Computed values

| formula | case | theory | remark | calculated initial band gap E_g of the thin slab with its surface states [eV] | E_HOMO (slab, vs. vacuum, before reaction) [eV] | slab LUMO energy relative to vacuum before the reaction step [eV] | calculated energy gap of the reacted thin slab including surface states once any gaseous product has left [eV] | vacuum-aligned highest occupied eigenvalue of the slab in the final state without any gas-phase product [eV] | slab LUMO energy relative to vacuum after the reaction step (any gaseous product removed) [eV] |
|---|---|---|---|---|---|---|---|---|---|
| OH-functionalized amorphous SiO₂ (4.1 groups/nm²) | reaction (O)2SiHCl* + H2O → (O)2SiH(OH)* + HCl (co-reactant's ligand exchange; following O-H* + SiHCl3 → O-SiHCl2* + HCl and then O-H* + O-SiHCl2* → (O)2SiHCl* + HCl; the grafted Si is bonded to two O of the surface), periodic cell with a 1.45 nm² cross section | HSE06-D3(BJ)//r2SCAN+rVV10 | one patch of a glass that a learned potential made | 7.57 | -9.47 | -1.89 | 7.53 | -9.35 | -1.82 |